Within AM05, Cu₂Au₂Ag (space group C2/c) (remark: doubtful: it includes the strain energy of another functional's geometry) is found to have an energy of mixing ΔE_mix (reference states: Au₄Ag and Cu₄Ag, both in space group Immm) of -29.35 meV/atom.